{"compound": "BaIn4Se7", "space_group": "Pmn21, no. 31", "method": "phonons at Γ and the response to a field (r2SCAN+rVV10)", "static permittivity, as AMSET was given it": 15.1, "polar phonon's effective energy [meV]": 13}
{"compound": "CoIr", "space_group": "P-6m2", "method": "r2SCAN", "energy of formation [eV per atom]": 0.01}